DFT results

| compound | symmetry | system | theory | remark | result |
|---|---|---|---|---|---|
| Ti2Ni3Pd3 (10-11) surface | P6_3/mmc | nonmagnetic calculation | r2SCAN | - | surface energy 2.15 J/m2 |
| W9S17 | C2/m | - | r²SCAN+rVV10 | - | bulk modulus 59 GPa |
| CaTaO3 (011) surface | Pnma | - | r2SCAN | - | surface energy 1.05 J/m2 |
| In8Ga7Al16IrO48 | P2 | - | HSE06 | - | formation energy -2.32 eV/atom |
| Ni2IrPt | P4/mmm | (102) surface | r2SCAN | - | work function 5.12 eV |
| Rb2CuAs | Cmcm | - | HSE06 | - | calculated band gap 1.80 eV |
| Hg2ZnO3 | Cmc21 | - | r2SCAN | - | volume 15.4 Å³/atom |
| ErZnSi | P6_3/mmc | - | r2SCAN | 4f moments left out | magnetic moment 0.00 μB/atom |
| TaCo | R-3m | - | r2SCAN | - | largest atomic moment 1.72 μB; magnetisation 0.07 T; size of the spin polarisation at Fermi level 5 %; lead of parallel spins over the best other order -12 meV per magnetic atom |
| CuAl2PN4 | Pmn2_1 | - | an optimally tuned hybrid with spin-orbit coupling | - | calculated band gap 4.54 eV |
| CaLu5Sc5SiO18 | Pc | - | r²SCAN0 | - | volume 12.5 Å³/atom |
| PtZrSbS4Br3 | P-1 | - | r²SCAN+rVV10 | - | formation energy -0.87 eV/atom |